Computed values

Q: What does r2SCAN give for trigonal MgO$_{6}$SnTe (space group P312)?
A: The energy of formation is -1.8 eV per atom.

Task: estimate the optB88-vdW result for TlCdInI5Br (space group P1).
Answer: energy of formation -0.9 eV per atom